formula  case  method  separation between the tantalum atoms [angstrom]  smallest Ta–F separation [angstrom]
gaseous [TaF5]2  name: tantalum pentafluoride dimer  ωB97X-D3(BJ)  3.393  1.840